Calculated properties

## Cl-covered Si(110), reaction SiCl2(g) + Cl* → SiCl3* (insertion in a surface bond) at a surface Si atom, 1.25 nm² cell
HSE06-D3(BJ)//r2SCAN+rVV10 results
remark: not checked against measurements; includes the strain of a crowded layer
activation energy from the adsorbed state: 1.25 eV
E_TS relative to separated reactants: 0.81 eV
activation energy of the reverse reaction: 1.74 eV
overall energy barrier (largest rise from any state to a later one): 1.25 eV

## OH-terminated SiO2(101) (α-cristobalite, single silanols, 4.9 OH nm⁻²), etch step (*O)3Sn(OH) + HCl(g) → (*O)3SnCl + H2O(g) (HCl replacing OH; Sn in place of the reacting Si atom), simulation box with 1.63 nm² in-plane area
HSE06-D3(BJ)//r2SCAN+rVV10 with a ωB97M-V cluster correction results
remark: r2SCAN+rVV10 missed its lab check on barriers; a higher saddle may lie on the way; the saddle covers only a later part of the step
E_act (measured from the beginning of the reaction pathway): 0.23 eV
TS energy relative to isolated reactants: -0.94 eV
overall activation energy (maximum energy rise from any state to any later state, desorption included): 0.59 eV

## amorphous Si3N4 with 4.3 NH2 and 4.3 NH per nm², carrying the product of Mo(C6H6)2 → Mo(C6H6)* + C6H6, reaction Mo(C6H6)* + H2 → Mo(H2)* + C6H6 (with the co-reactant's H-H bond parted), 1.16 nm² of surface per supercell
r2SCAN+rVV10 results
remark: not checked against measurements; a higher saddle may lie on the way; a lower path may exist; a structure isn't fully relaxed; includes a rearrangement of the surface; its edge-sharing tetrahedra may be unusually reactive; its electronic state is in doubt; one patch of a glass that a learned potential made; the adsorbed molecule has a nearly broken bond; the precursor's own reaction is doubtful; the products lie above the transition state; the saddle may be that of another motion; the slab has a lower form
activation barrier from the adsorbed state: 2.01 eV